Calculated properties

r2SCAN+rVV10 gives CdK2GeTe4 in I-42m, #121 a Ge–Te nearest-neighbor distance of 2.62 Å, a Cd–Te nearest-neighbor distance of 2.86 Å and a K–Te nearest-neighbor distance of 3.55 Å.
DFT (r2SCAN) gives NiMo in P2_1/m, #11 a real part of the dielectric function at 633 nm of 3.0 and an imaginary permittivity ε″ at 633 nm of 34.
r2SCAN+rVV10 predicts that Mg2Sr3As4 in C2/m, #12 has a L* of 62, a redness (a*) of -1, a b* coordinate in CIELAB colour space of -6 and a CIE 1976 a,b chroma of 6.
r2SCAN+rVV10 predicts that Sm3CeCs4S8 in R-3m, #166 has a conduction-band density-of-states effective mass of 0.88 m_e, an effective density of states in the conduction band at 300 K of 2.1e+19 per cm³, an energy difference from the first conduction band to the next with the same spin of 0.00 eV, a spin splitting between the conduction band edges of 0.02 eV, a valence band DOS mass of 15 m_e and an effective DOS Nv (T = 300 K) of 1.4e+21 per cm³.
DFT (r2SCAN) gives PaNiLiSe3 in P2_1/m, #11 a ⟨q_Bader⟩(Li) of 0.90 e, a ⟨q_Bader⟩(Ni) of 0.06 e, a ⟨q_Bader⟩(Pa) of 2.02 e and a ⟨q_Bader⟩(Se) of -0.99 e.
r2SCAN+U gives VLi2Br2Cl2 in Cmmm, #65 a c-axis hole effective mass of 4.0 m_e, a hole effective mass along the a axis of 31 m_e and a hole effective mass along b of 42 m_e.
DFT (r2SCAN) gives MoP2 in C2/m, #12 an elastic tensor component C11 of 414 GPa, an elastic tensor component C12 of 63.2 GPa, an elastic tensor component C13 of 125 GPa, an elastic tensor component C22 of 315 GPa, an elastic tensor component C23 of 104 GPa and an elastic tensor component C33 of 376 GPa.
r2SCAN+U predicts that V2Al4O9 in P-3c1, #165 has a magnetic moment per atom of 0.00 μB/atom.
DFT (r2SCAN) gives Zn3Y2Ba in P4/mmm, #123 (remark: metallic, and in good metals electrons carry most of the heat) a bulk/shear modulus ratio of 1.80, a longitudinal wave speed cL of 3.82 km/s, a S-wave velocity VS of 2.16 km/s, a mean sound velocity vm of 2.40 km/s, a ΘD of 242 K and a κL,min of 0.52 W/(m K).
r2SCAN+U shifted to the HSE06 gap gives MnHgLi2Cl6 in R3, #146 a refractive index perpendicular to the c axis at 589 nm of 1.95 and an index of refraction for c-polarized light (589 nm) of 1.93.
r2SCAN+U gives alluaudite-type AgNi3H2P3O12 an electron occupation of the 3p subshell per phosphorus atom of 1.1, an occupied P 3p band centre relative to the VBM of -6.22 eV, an electron occupation of the 2p subshell per oxygen atom of 5.1 and an occupied O 2p band centre relative to the VBM of -4.05 eV.
r2SCAN+U gives MnCoCa3O6 in C2/c, #15 an electron occupation of the 3d subshell per cobalt atom of 7.2, an occupied Co 3d band centre relative to the VBM of -2.79 eV, an electron occupation of the 3d subshell per manganese atom of 4.8, an occupied Mn 3d band centre relative to the VBM of -4.09 eV, an electron occupation of the 2p subshell per oxygen atom of 5.2 and an occupied O 2p band centre relative to the VBM of -2.60 eV.
DFT (r2SCAN) predicts that Li6NBr2Cl in I4/m, #87 has a hole effective mass in the ab plane of 7.4 m_e and a c-axis hole effective mass of 15 m_e.
DFT (r2SCAN) predicts that AgRu2Y3 in P4/mmm, #123 has an interband part of Im ε(ω) at a photon energy of 0.5 eV of 93, an interband part of Im ε(ω) at a photon energy of 0.75 eV of 48, an interband part of Im ε(ω) at a photon energy of 1 eV of 27, an interband part of Im ε(ω) at a photon energy of 1.25 eV of 23, an interband part of Im ε(ω) at a photon energy of 1.5 eV of 17 and an interband part of Im ε(ω) at a photon energy of 2 eV of 13.
r2SCAN+U predicts that Mn3(SeO3)3·H2O in P-1 has an effective mass mn* for electrons 15° away from the a axis of 5.4 m_e, an electron effective mass along a direction 8° from [01−1] of 36 m_e and an electron effective mass along a direction 13° from [1−1−1] of 37 m_e.
DFT (r2SCAN) predicts that Al3Y6S14 in P3, #143 has an inverse volume compressibility of 65.9 GPa.